Relaxed structures from a DFT study of dicobalt hexacarbonyl tert-butylacetylene adsorbed on hydroxylated rutile SnO2(110), with 4.7 terminal OH and 4.7 bridging OH per nm²

They can include metastable forms and reference structures, such as a clean host or a free molecule. Learned potentials proposed many of the starting structures, and made any amorphous part.

A slab (C12Co2H34O114Sn48), relaxed in r2SCAN+rVV10 with the first 90 atoms held:
210
Lattice="11.7086 0 0 4.0184 10.9974 0 0 0 39" pbc="T T F"
H 0.828 0.143 5.003
H 3.453 1.976 5.006
H 6.062 3.806 5
H 8.692 5.643 5.003
H 11.317 7.475 5.007
H 13.927 9.304 5.001
O 2.922 1.295 5.444
O 5.537 3.125 5.444
O 8.164 4.962 5.444
O 10.786 6.794 5.445
O 13.402 8.622 5.445
O 4.319 10.459 5.444
H 6.565 1.755 5.693
H 9.187 3.588 5.692
H 11.807 5.422 5.694
H 2.718 7.256 5.695
H 5.341 9.089 5.694
H 7.963 10.921 5.693
O 7.095 1.01 6.107
O 9.716 2.843 6.107
O 12.337 4.676 6.109
O 3.249 6.51 6.108
O 5.871 8.343 6.108
O 8.492 10.176 6.108
O 9.669 0.12 7.24
O 12.29 1.953 7.241
O 3.202 3.786 7.242
O 5.824 5.619 7.24
O 8.445 7.452 7.241
O 11.066 9.284 7.242
Sn 2.659 1.777 7.392
Sn 5.279 3.61 7.392
Sn 7.901 5.443 7.391
Sn 10.522 7.275 7.392
Sn 13.143 9.109 7.392
Sn 4.056 10.942 7.392
Sn 8.5 1.793 7.465
Sn 11.122 3.626 7.466
Sn 2.034 5.459 7.466
Sn 4.655 7.292 7.465
Sn 7.277 9.125 7.465
Sn 9.898 10.958 7.466
O 4.719 1.633 7.638
O 7.339 3.466 7.635
O 9.961 5.299 7.638
O 12.582 7.132 7.638
O 3.494 8.965 7.635
O 6.116 10.798 7.637
O 7.262 0.776 8.745
O 9.883 2.609 8.745
O 12.504 4.442 8.746
O 3.417 6.274 8.745
O 6.038 8.107 8.745
O 8.659 9.94 8.746
O 11.658 0.071 9.449
O 2.571 1.904 9.449
O 5.192 3.738 9.449
O 7.813 5.571 9.449
O 10.434 7.403 9.45
O 13.056 9.236 9.45
Sn 1.314 0.911 10.747
O 5.114 1.058 10.712
Sn 3.936 2.744 10.747
O 7.735 2.891 10.712
Sn 6.556 4.577 10.747
O 10.356 4.724 10.713
Sn 9.178 6.41 10.747
O 12.977 6.557 10.713
Sn 11.799 8.243 10.747
O 3.89 8.39 10.713
Sn 14.42 10.076 10.748
O 6.511 10.223 10.714
Sn 7.173 0.904 10.802
Sn 9.794 2.737 10.802
Sn 12.415 4.57 10.802
Sn 3.328 6.403 10.802
Sn 5.949 8.236 10.802
Sn 8.57 10.069 10.803
O 9.226 0.759 10.857
O 11.847 2.592 10.857
O 2.76 4.425 10.857
O 5.381 6.258 10.858
O 8.002 8.091 10.858
O 10.623 9.924 10.857
O 2.657 1.782 12.054
O 5.278 3.615 12.054
O 7.899 5.448 12.054
O 10.52 7.28 12.055
O 13.141 9.114 12.055
O 4.054 10.947 12.054
O 7.127 0.977 12.854
O 9.747 2.804 12.857
O 12.368 4.635 12.853
O 3.28 6.471 12.853
O 5.901 8.305 12.853
O 8.521 10.138 12.854
Sn 5.85 0.013 14.145
Sn 11.696 0.017 14.094
O 9.641 0.164 14.064
Sn 2.61 1.85 14.095
O 12.264 1.996 14.07
Sn 5.234 3.68 14.102
O 3.183 3.828 14.073
Sn 7.852 5.517 14.098
O 5.798 5.658 14.07
Sn 10.472 7.349 14.098
O 8.417 7.499 14.066
Sn 13.093 9.181 14.096
O 11.039 9.33 14.057
O 4.67 1.696 14.207
Sn 8.467 1.844 14.16
O 7.29 3.529 14.206
Sn 11.085 3.678 14.162
O 9.909 5.365 14.197
Sn 13.708 5.509 14.154
O 12.531 7.196 14.2
Sn 4.623 7.343 14.153
O 3.442 9.028 14.204
Sn 7.241 9.179 14.156
O 6.065 10.862 14.196
O 7.193 0.862 15.473
O 9.81 2.695 15.474
O 12.456 4.513 15.458
O 3.372 6.346 15.459
O 5.983 8.189 15.463
O 8.603 10.048 15.463
O 11.615 0.136 16.158
O 2.55 1.947 16.166
O 5.175 3.766 16.185
O 7.772 5.625 16.166
O 10.378 7.487 16.16
O 12.997 9.316 16.162
O 10.306 4.793 17.257
O 12.927 6.621 17.255
O 3.846 8.449 17.299
O 6.466 10.293 17.293
Sn 1.276 0.964 17.433
Sn 3.894 2.796 17.443
O 7.655 2.924 17.387
Sn 6.534 4.633 17.447
Sn 9.151 6.46 17.442
Sn 11.767 8.284 17.436
Sn 14.393 10.117 17.421
Sn 7.142 0.946 17.526
O 5.093 1.133 17.458
Sn 9.743 2.818 17.528
Sn 12.359 4.644 17.509
Sn 3.273 6.473 17.504
Sn 5.903 8.307 17.514
Sn 8.52 10.13 17.502
O 9.214 0.799 17.668
O 11.824 2.633 17.655
O 2.726 4.461 17.659
O 5.357 6.304 17.687
O 7.977 8.129 17.652
O 10.591 9.957 17.695
O 2.656 1.779 18.816
O 5.259 3.647 18.829
O 7.926 5.423 18.807
O 10.553 7.249 18.804
O 13.182 9.073 18.796
O 4.087 10.906 18.797
H 8.458 4.693 19.243
H 11.089 6.508 19.222
H 13.707 8.327 19.208
H 4.62 10.174 19.224
H 3.152 1.058 19.273
O 9.575 3.378 19.455
H 4.881 4.213 19.516
O 12.134 5.156 19.453
O 2.997 6.871 19.467
O 5.697 8.818 19.471
O 8.198 10.485 19.491
O 7.239 1.19 19.617
H 2.346 6.248 19.828
H 11.574 4.513 19.913
H 7.579 9.827 19.853
H 9.229 2.68 20.035
H 5.241 8.132 19.976
H 10.087 0.656 20.221
H 9.361 10.784 20.346
C 7.009 0.792 20.804
O 6.026 0.012 21.097
H 12.321 8.911 21.123
H 14.91 9.069 21.093
C 9.761 0.765 21.245
O 7.276 4.161 21.823
C 7.654 3.084 21.946
O 1.542 0.991 22.151
Co 8.152 1.405 22.182
O 10.751 4.565 22.2
C 12.401 8.795 22.205
C 14.905 8.995 22.182
C 9.473 0.001 22.3
C 0.466 1.261 22.439
C 10.643 3.441 22.402
H 12.515 7.733 22.436
H 3.289 7.94 22.451
H 4.069 9.524 22.57
H 11.47 9.145 22.651
Co 10.508 1.714 22.762
C 13.606 9.573 22.759
C 7.145 0.869 23.541
C 13.629 9.458 24.283
O 6.485 0.503 24.399
C 10.215 1.709 24.516
H 13.655 8.405 24.572
H 12.743 9.909 24.73
H 14.512 9.946 24.698
O 10 1.713 25.639

A slab (C12Co2H34O114Sn48), relaxed in r2SCAN+rVV10 with the first 90 atoms held:
210
Lattice="11.7086 0 0 4.0184 10.9974 0 0 0 39" pbc="T T F"
H 0.828 0.143 5.003
H 3.453 1.976 5.006
H 6.062 3.806 5
H 8.692 5.643 5.003
H 11.317 7.475 5.007
H 13.927 9.304 5.001
O 2.922 1.295 5.444
O 5.537 3.125 5.444
O 8.164 4.962 5.444
O 10.786 6.794 5.445
O 13.402 8.622 5.445
O 4.319 10.459 5.444
H 6.565 1.755 5.693
H 9.187 3.588 5.692
H 11.807 5.422 5.694
H 2.718 7.256 5.695
H 5.341 9.089 5.694
H 7.963 10.921 5.693
O 7.095 1.01 6.107
O 9.716 2.843 6.107
O 12.337 4.676 6.109
O 3.249 6.51 6.108
O 5.871 8.343 6.108
O 8.492 10.176 6.108
O 9.669 0.12 7.24
O 12.29 1.953 7.241
O 3.202 3.786 7.242
O 5.824 5.619 7.24
O 8.445 7.452 7.241
O 11.066 9.284 7.242
Sn 2.659 1.777 7.392
Sn 5.279 3.61 7.392
Sn 7.901 5.443 7.391
Sn 10.522 7.275 7.392
Sn 13.143 9.109 7.392
Sn 4.056 10.942 7.392
Sn 8.5 1.793 7.465
Sn 11.122 3.626 7.466
Sn 2.034 5.459 7.466
Sn 4.655 7.292 7.465
Sn 7.277 9.125 7.465
Sn 9.898 10.958 7.466
O 4.719 1.633 7.638
O 7.339 3.466 7.635
O 9.961 5.299 7.638
O 12.582 7.132 7.638
O 3.494 8.965 7.635
O 6.116 10.798 7.637
O 7.262 0.776 8.745
O 9.883 2.609 8.745
O 12.504 4.442 8.746
O 3.417 6.274 8.745
O 6.038 8.107 8.745
O 8.659 9.94 8.746
O 11.658 0.071 9.449
O 2.571 1.904 9.449
O 5.192 3.738 9.449
O 7.813 5.571 9.449
O 10.434 7.403 9.45
O 13.056 9.236 9.45
Sn 1.314 0.911 10.747
O 5.114 1.058 10.712
Sn 3.936 2.744 10.747
O 7.735 2.891 10.712
Sn 6.556 4.577 10.747
O 10.356 4.724 10.713
Sn 9.178 6.41 10.747
O 12.977 6.557 10.713
Sn 11.799 8.243 10.747
O 3.89 8.39 10.713
Sn 14.42 10.076 10.748
O 6.511 10.223 10.714
Sn 7.173 0.904 10.802
Sn 9.794 2.737 10.802
Sn 12.415 4.57 10.802
Sn 3.328 6.403 10.802
Sn 5.949 8.236 10.802
Sn 8.57 10.069 10.803
O 9.226 0.759 10.857
O 11.847 2.592 10.857
O 2.76 4.425 10.857
O 5.381 6.258 10.858
O 8.002 8.091 10.858
O 10.623 9.924 10.857
O 2.657 1.782 12.054
O 5.278 3.615 12.054
O 7.899 5.448 12.054
O 10.52 7.28 12.055
O 13.141 9.114 12.055
O 4.054 10.947 12.054
O 7.122 0.975 12.848
O 9.745 2.81 12.848
O 12.364 4.642 12.848
O 3.278 6.476 12.847
O 5.898 8.308 12.848
O 8.52 10.141 12.848
O 9.642 0.165 14.043
O 12.262 1.998 14.042
O 3.176 3.83 14.045
O 5.797 5.664 14.044
O 8.417 7.496 14.044
O 11.037 9.33 14.044
Sn 11.695 0.021 14.099
Sn 2.607 1.853 14.1
Sn 5.229 3.686 14.1
Sn 7.849 5.518 14.102
Sn 10.47 7.351 14.101
Sn 13.091 9.185 14.098
Sn 5.843 0.013 14.156
O 4.667 1.699 14.189
Sn 8.466 1.846 14.151
O 7.288 3.531 14.191
Sn 11.087 3.679 14.157
O 9.908 5.364 14.19
Sn 13.707 5.511 14.153
O 12.529 7.198 14.19
Sn 4.622 7.346 14.155
O 3.442 9.032 14.191
Sn 7.241 9.177 14.154
O 6.063 10.863 14.191
O 3.367 6.346 15.447
O 7.213 0.852 15.452
O 9.829 2.681 15.454
O 12.453 4.516 15.452
O 5.988 8.185 15.455
O 8.604 10.013 15.452
O 11.606 0.153 16.155
O 2.516 1.976 16.156
O 5.146 3.811 16.157
O 7.763 5.643 16.16
O 10.379 7.479 16.157
O 12.998 9.317 16.153
O 5.055 1.119 17.248
O 3.838 8.453 17.246
O 7.686 2.953 17.284
O 10.307 4.79 17.261
O 12.927 6.623 17.25
O 6.459 10.287 17.284
Sn 1.279 0.963 17.441
Sn 3.901 2.794 17.431
Sn 6.523 4.627 17.443
Sn 9.145 6.46 17.44
Sn 11.765 8.291 17.435
Sn 14.387 10.122 17.425
Sn 7.117 0.978 17.504
Sn 9.747 2.813 17.51
Sn 12.365 4.647 17.513
Sn 3.277 6.474 17.5
Sn 5.895 8.308 17.515
Sn 8.518 10.141 17.509
O 9.198 0.801 17.688
O 11.824 2.637 17.661
O 2.735 4.469 17.652
O 5.354 6.3 17.657
O 7.973 8.134 17.672
O 10.595 9.961 17.653
O 2.679 1.759 18.794
O 5.3 3.58 18.793
O 7.926 5.414 18.8
O 10.553 7.241 18.796
O 13.176 9.075 18.792
O 4.074 10.905 18.79
H 3.2 1.027 19.232
H 5.82 2.84 19.222
H 8.449 4.674 19.226
H 11.09 6.495 19.209
H 13.714 8.323 19.196
H 4.605 10.158 19.205
O 3.031 6.988 19.438
O 6.799 1.389 19.453
O 9.53 3.322 19.451
O 12.135 5.169 19.451
O 5.603 8.779 19.463
O 8.3 10.641 19.462
H 6.168 0.732 19.789
H 2.531 6.313 19.92
H 5.054 8.097 19.877
H 7.801 9.964 19.94
H 9.158 2.603 19.982
H 11.679 4.481 19.956
H 9.155 0.376 20.269
H 10.898 9.544 20.71
C 9.17 0.387 21.348
O 1.274 0.538 21.532
H 11.901 8.409 21.621
C 11.048 9.087 21.689
O 6.984 3.476 21.752
H 5.91 0.63 21.862
H 10.163 8.492 21.929
C 0.268 0.23 21.977
C 7.817 2.783 22.119
O 11.404 3.499 22.093
O 14.558 7.845 22.235
C 10.505 2.836 22.341
C 14.503 8.98 22.371
C 12.492 10.948 22.404
Co 9.124 1.779 22.718
Co 14.433 10.699 22.675
C 6.032 0.096 22.805
C 11.268 10.156 22.771
H 9.146 10.507 22.982
H 6.128 0.831 23.606
H 12.237 8.771 24.139
C 11.424 9.499 24.142
H 10.503 8.98 24.414
C 14.67 10.621 24.435
C 8.795 1.927 24.465
H 11.634 10.243 24.913
O 8.547 2.021 25.576
O 14.817 10.575 25.567

A slab (C12Co2H34O114Sn48), relaxed in r2SCAN+rVV10 with the first 90 atoms held:
210
Lattice="11.7086 0 0 4.0184 10.9974 0 0 0 39" pbc="T T F"
H 0.828 0.143 5.003
H 3.453 1.976 5.006
H 6.062 3.806 5
H 8.692 5.643 5.003
H 11.317 7.475 5.007
H 13.927 9.304 5.001
O 2.922 1.295 5.444
O 5.537 3.125 5.444
O 8.164 4.962 5.444
O 10.786 6.794 5.445
O 13.402 8.622 5.445
O 4.319 10.459 5.444
H 6.565 1.755 5.693
H 9.187 3.588 5.692
H 11.807 5.422 5.694
H 2.718 7.256 5.695
H 5.341 9.089 5.694
H 7.963 10.921 5.693
O 7.095 1.01 6.107
O 9.716 2.843 6.107
O 12.337 4.676 6.109
O 3.249 6.51 6.108
O 5.871 8.343 6.108
O 8.492 10.176 6.108
O 9.669 0.12 7.24
O 12.29 1.953 7.241
O 3.202 3.786 7.242
O 5.824 5.619 7.24
O 8.445 7.452 7.241
O 11.066 9.284 7.242
Sn 2.659 1.777 7.392
Sn 5.279 3.61 7.392
Sn 7.901 5.443 7.391
Sn 10.522 7.275 7.392
Sn 13.143 9.109 7.392
Sn 4.056 10.942 7.392
Sn 8.5 1.793 7.465
Sn 11.122 3.626 7.466
Sn 2.034 5.459 7.466
Sn 4.655 7.292 7.465
Sn 7.277 9.125 7.465
Sn 9.898 10.958 7.466
O 4.719 1.633 7.638
O 7.339 3.466 7.635
O 9.961 5.299 7.638
O 12.582 7.132 7.638
O 3.494 8.965 7.635
O 6.116 10.798 7.637
O 7.262 0.776 8.745
O 9.883 2.609 8.745
O 12.504 4.442 8.746
O 3.417 6.274 8.745
O 6.038 8.107 8.745
O 8.659 9.94 8.746
O 11.658 0.071 9.449
O 2.571 1.904 9.449
O 5.192 3.738 9.449
O 7.813 5.571 9.449
O 10.434 7.403 9.45
O 13.056 9.236 9.45
Sn 1.314 0.911 10.747
O 5.114 1.058 10.712
Sn 3.936 2.744 10.747
O 7.735 2.891 10.712
Sn 6.556 4.577 10.747
O 10.356 4.724 10.713
Sn 9.178 6.41 10.747
O 12.977 6.557 10.713
Sn 11.799 8.243 10.747
O 3.89 8.39 10.713
Sn 14.42 10.076 10.748
O 6.511 10.223 10.714
Sn 7.173 0.904 10.802
Sn 9.794 2.737 10.802
Sn 12.415 4.57 10.802
Sn 3.328 6.403 10.802
Sn 5.949 8.236 10.802
Sn 8.57 10.069 10.803
O 9.226 0.759 10.857
O 11.847 2.592 10.857
O 2.76 4.425 10.857
O 5.381 6.258 10.858
O 8.002 8.091 10.858
O 10.623 9.924 10.857
O 2.657 1.782 12.054
O 5.278 3.615 12.054
O 7.899 5.448 12.054
O 10.52 7.28 12.055
O 13.141 9.114 12.055
O 4.054 10.947 12.054
O 7.122 0.976 12.849
O 9.742 2.809 12.848
O 12.364 4.642 12.846
O 3.277 6.476 12.847
O 5.901 8.31 12.849
O 8.52 10.141 12.85
O 9.642 0.166 14.043
O 12.262 1.997 14.042
O 3.175 3.832 14.044
O 5.797 5.665 14.042
O 8.416 7.497 14.043
O 11.039 9.33 14.046
Sn 11.695 0.02 14.102
Sn 2.607 1.853 14.1
Sn 5.228 3.687 14.099
Sn 7.85 5.519 14.1
Sn 10.47 7.352 14.1
Sn 13.092 9.185 14.1
Sn 5.844 0.014 14.158
O 4.666 1.7 14.191
Sn 8.465 1.846 14.155
O 7.287 3.533 14.192
Sn 11.085 3.678 14.152
O 9.908 5.365 14.191
Sn 13.707 5.512 14.151
O 12.53 7.198 14.189
Sn 4.623 7.346 14.15
O 3.443 9.031 14.19
Sn 7.242 9.178 14.159
O 6.063 10.863 14.191
O 12.453 4.512 15.446
O 3.369 6.35 15.447
O 7.212 0.852 15.453
O 9.831 2.684 15.453
O 5.984 8.18 15.457
O 8.607 10.015 15.455
O 11.607 0.145 16.16
O 2.517 1.979 16.155
O 5.141 3.82 16.156
O 7.758 5.651 16.159
O 10.376 7.481 16.154
O 13.009 9.314 16.155
O 12.917 6.618 17.237
O 5.061 1.123 17.25
O 7.686 2.955 17.267
O 10.306 4.789 17.268
O 3.839 8.452 17.279
O 6.461 10.287 17.265
Sn 1.282 0.962 17.44
Sn 3.903 2.793 17.431
Sn 6.525 4.627 17.436
Sn 9.144 6.463 17.44
Sn 11.765 8.295 17.427
Sn 14.386 10.128 17.443
Sn 7.12 0.978 17.511
Sn 9.744 2.81 17.512
Sn 12.364 4.642 17.501
Sn 3.269 6.476 17.495
Sn 5.899 8.311 17.515
Sn 8.519 10.144 17.517
O 2.733 4.464 17.648
O 9.198 0.804 17.667
O 11.821 2.636 17.662
O 5.35 6.301 17.696
O 7.975 8.134 17.667
O 10.597 9.967 17.653
O 2.688 1.749 18.796
O 5.311 3.578 18.793
O 7.931 5.405 18.799
O 10.557 7.246 18.786
O 13.163 9.079 18.789
O 4.084 10.913 18.799
H 3.221 1.006 19.215
H 5.841 2.824 19.203
H 8.471 4.654 19.199
H 11.085 6.51 19.212
H 13.681 8.333 19.213
H 4.618 10.169 19.214
O 2.938 6.902 19.44
O 6.837 1.466 19.452
O 9.499 3.318 19.455
O 12.139 5.13 19.458
O 5.663 8.833 19.454
O 8.286 10.662 19.458
H 2.314 6.248 19.795
H 6.297 0.788 19.886
H 8.989 2.65 19.935
H 11.621 4.45 19.911
H 5.239 8.149 19.992
H 7.818 9.974 19.952
H 5.065 6.072 20.32
H 3.754 3.51 20.959
O 8.545 7.635 21.116
C 5.2 6.111 21.39
C 7.86 6.936 21.705
H 5.063 2.83 21.942
O 7.767 3.262 21.919
H 2.159 5.21 21.913
O 13.971 8.408 21.934
C 4.037 3.203 21.967
C 7.337 4.295 22.162
C 3.284 8.005 22.25
H 3.388 2.379 22.273
O 6.432 9.858 22.328
C 4.78 5.492 22.501
C 5.809 8.91 22.477
Co 6.714 5.872 22.576
Co 4.854 7.439 22.79
C 2.43 4.86 22.912
C 3.886 4.373 22.953
H 1.764 4.034 23.172
H 2.265 5.671 23.623
C 7.134 5.879 24.303
H 5.255 3.523 24.408
C 4.236 3.914 24.368
C 4.586 7.455 24.553
H 3.554 3.121 24.683
H 4.156 4.734 25.082
O 7.386 5.891 25.418
O 4.383 7.466 25.677

A slab (C12Co2H34O114Sn48), relaxed in r2SCAN+rVV10 with the first 90 atoms held:
210
Lattice="11.7086 0 0 4.0184 10.9974 0 0 0 39" pbc="T T F"
H 0.828 0.143 5.003
H 3.453 1.976 5.006
H 6.062 3.806 5
H 8.692 5.643 5.003
H 11.317 7.475 5.007
H 13.927 9.304 5.001
O 2.922 1.295 5.444
O 5.537 3.125 5.444
O 8.164 4.962 5.444
O 10.786 6.794 5.445
O 13.402 8.622 5.445
O 4.319 10.459 5.444
H 6.565 1.755 5.693
H 9.187 3.588 5.692
H 11.807 5.422 5.694
H 2.718 7.256 5.695
H 5.341 9.089 5.694
H 7.963 10.921 5.693
O 7.095 1.01 6.107
O 9.716 2.843 6.107
O 12.337 4.676 6.109
O 3.249 6.51 6.108
O 5.871 8.343 6.108
O 8.492 10.176 6.108
O 9.669 0.12 7.24
O 12.29 1.953 7.241
O 3.202 3.786 7.242
O 5.824 5.619 7.24
O 8.445 7.452 7.241
O 11.066 9.284 7.242
Sn 2.659 1.777 7.392
Sn 5.279 3.61 7.392
Sn 7.901 5.443 7.391
Sn 10.522 7.275 7.392
Sn 13.143 9.109 7.392
Sn 4.056 10.942 7.392
Sn 8.5 1.793 7.465
Sn 11.122 3.626 7.466
Sn 2.034 5.459 7.466
Sn 4.655 7.292 7.465
Sn 7.277 9.125 7.465
Sn 9.898 10.958 7.466
O 4.719 1.633 7.638
O 7.339 3.466 7.635
O 9.961 5.299 7.638
O 12.582 7.132 7.638
O 3.494 8.965 7.635
O 6.116 10.798 7.637
O 7.262 0.776 8.745
O 9.883 2.609 8.745
O 12.504 4.442 8.746
O 3.417 6.274 8.745
O 6.038 8.107 8.745
O 8.659 9.94 8.746
O 11.658 0.071 9.449
O 2.571 1.904 9.449
O 5.192 3.738 9.449
O 7.813 5.571 9.449
O 10.434 7.403 9.45
O 13.056 9.236 9.45
Sn 1.314 0.911 10.747
O 5.114 1.058 10.712
Sn 3.936 2.744 10.747
O 7.735 2.891 10.712
Sn 6.556 4.577 10.747
O 10.356 4.724 10.713
Sn 9.178 6.41 10.747
O 12.977 6.557 10.713
Sn 11.799 8.243 10.747
O 3.89 8.39 10.713
Sn 14.42 10.076 10.748
O 6.511 10.223 10.714
Sn 7.173 0.904 10.802
Sn 9.794 2.737 10.802
Sn 12.415 4.57 10.802
Sn 3.328 6.403 10.802
Sn 5.949 8.236 10.802
Sn 8.57 10.069 10.803
O 9.226 0.759 10.857
O 11.847 2.592 10.857
O 2.76 4.425 10.857
O 5.381 6.258 10.858
O 8.002 8.091 10.858
O 10.623 9.924 10.857
O 2.657 1.782 12.054
O 5.278 3.615 12.054
O 7.899 5.448 12.054
O 10.52 7.28 12.055
O 13.141 9.114 12.055
O 4.054 10.947 12.054
O 7.127 0.978 12.855
O 9.748 2.805 12.859
O 12.367 4.635 12.856
O 3.279 6.472 12.856
O 5.9 8.305 12.856
O 8.519 10.138 12.856
Sn 5.848 0.014 14.141
Sn 11.695 0.017 14.094
O 9.64 0.165 14.071
Sn 2.609 1.851 14.095
O 12.263 1.997 14.079
Sn 5.234 3.68 14.1
O 3.182 3.829 14.08
Sn 7.851 5.517 14.097
O 5.797 5.659 14.079
Sn 10.472 7.35 14.097
O 8.416 7.5 14.074
Sn 13.092 9.181 14.095
O 11.038 9.331 14.063
O 4.669 1.696 14.213
Sn 8.467 1.846 14.157
O 7.289 3.53 14.213
Sn 11.084 3.679 14.163
O 9.908 5.365 14.206
Sn 13.708 5.51 14.155
O 12.53 7.197 14.208
Sn 4.622 7.344 14.154
O 3.441 9.029 14.213
Sn 7.24 9.179 14.156
O 6.064 10.863 14.205
O 7.191 0.865 15.476
O 9.806 2.696 15.48
O 12.453 4.515 15.464
O 3.37 6.348 15.465
O 5.981 8.192 15.469
O 8.602 10.051 15.467
O 11.613 0.137 16.164
O 2.551 1.946 16.173
O 5.176 3.763 16.19
O 7.772 5.623 16.172
O 10.377 7.489 16.166
O 12.993 9.319 16.167
O 10.303 4.793 17.275
O 12.926 6.623 17.271
O 3.845 8.451 17.313
O 6.467 10.297 17.312
Sn 1.273 0.967 17.435
Sn 3.892 2.799 17.445
O 7.651 2.923 17.414
Sn 6.53 4.635 17.45
Sn 9.148 6.462 17.444
Sn 11.765 8.285 17.439
Sn 14.391 10.118 17.423
Sn 7.141 0.945 17.518
O 5.093 1.133 17.481
Sn 9.743 2.818 17.528
Sn 12.359 4.645 17.512
Sn 3.273 6.474 17.505
Sn 5.902 8.308 17.517
Sn 8.52 10.13 17.499
O 9.209 0.799 17.69
O 11.821 2.634 17.663
O 2.725 4.463 17.67
O 5.356 6.305 17.699
O 7.977 8.132 17.664
O 10.589 9.961 17.709
O 2.65 1.786 18.825
O 5.251 3.656 18.842
O 7.923 5.425 18.817
O 10.551 7.25 18.812
O 13.181 9.073 18.807
O 4.081 10.91 18.81
H 8.453 4.696 19.249
H 11.085 6.507 19.225
H 13.708 8.322 19.206
H 4.616 10.175 19.228
H 3.143 1.066 19.282
O 9.58 3.353 19.472
H 4.848 4.251 19.489
O 12.124 5.139 19.464
O 2.998 6.866 19.476
O 5.697 8.813 19.482
O 8.191 10.47 19.504
O 7.219 1.17 19.639
H 2.342 6.243 19.828
H 11.547 4.491 19.895
H 7.566 9.81 19.855
H 9.2 2.647 20.015
H 5.237 8.12 19.973
H 10.051 0.573 20.224
H 9.273 10.757 20.331
C 6.954 0.763 20.806
O 5.966 -0.001 21.094
H 12.281 8.788 21.096
H 14.874 8.979 21.135
C 9.718 0.673 21.246
O 7.259 4.101 21.883
C 7.616 3.018 21.992
O 1.497 0.982 22.065
Co 8.104 1.329 22.212
C 12.327 8.695 22.181
C 14.835 8.918 22.224
O 10.696 4.55 22.25
C 13.386 10.901 22.274
C 12.134 1.244 22.367
C 10.588 3.422 22.408
H 12.44 7.638 22.438
H 3.222 7.867 22.506
H 11.381 9.05 22.592
H 3.98 9.462 22.633
Co 10.458 1.675 22.727
C 13.514 9.488 22.758
C 7.043 0.794 23.53
C 13.495 9.397 24.283
O 6.349 0.44 24.364
C 10.177 1.679 24.485
H 13.529 8.35 24.588
H 12.591 9.842 24.7
H 14.36 9.903 24.715
O 9.97 1.691 25.609
